Computed values

formula; system; functional; remark; r‡(N–N), breaking bond [Å]; abs(ν_imag) at the TS, rigid slab [cm^-1]; transition-state net Bader charge of the adsorbate [e]; zero-point energy correction to the forward activation energy [eV]
the reaction N2H4* → 2 NH2* on Ru(10-15) precovered with 2.4 Me-amd per nm²; 1.69 nm² cell, Me-amd: N,N'-dimethylacetamidinate; rev-vdW-DF2; -; 1.89; 390; -0.13; -0.10
splitting of an adsorbed N2H4 molecule into 2 NH2 adspecies on Rh(100); -; rev-vdW-DF2; -; 1.99; 265; -0.07; -0.13
the reaction N2O* → NO* + N* on Mo(110) precovered with 2.3 acac per nm²; 1.75 nm² cell, acac: acetylacetonate; rev-vdW-DF2; "the layer has a lower arrangement that the search missed; the barrier may be too high, as the path starts above the reactants' lowest state; the layer rearranges into a higher form than its reference, and a lower one may exist"; 1.80; 371; -1.80; -0.03
splitting of surface-bound N2H4 into 2 surface-bound NH2 fragments on iridium(211) with a pre-existing fluorine coverage of 12.8 atoms per nm²; lateral cell area: 1.09 nm²; rev-vdW-DF2; the layer rearranges into a higher form than its reference, and a lower one may exist; 3.08; 133; 0.08; -0.17